1. Sr3MgNb2O9 (strontium magnesium niobium oxide) (space group P-3m1, trigonal): r²SCAN volume 12.8 Å³/atom
2. V2Co2GaSb (space group I-42d), at 300 K: r²SCAN lattice thermal conductivity (a) 16 W/(m K), lattice thermal conductivity (b) 16 W/(m K), lattice thermal conductivity (c) 14 W/(m K)